| Crystal | Space group | Theory | Net moment with spins free to turn [μB per formula unit] |
|---|---|---|---|
| RbCuMnSe2 | I-4m2 | r²SCAN, by a search for non-collinear orders | 0.00 |